Task: estimate the r2SCAN result for tetragonal SnZnO2 [I41/amd, No. 141] (remark: doubtful: the gap is so narrow that the bands may be inverted).
Answer: electron effective mass 0.17 m_e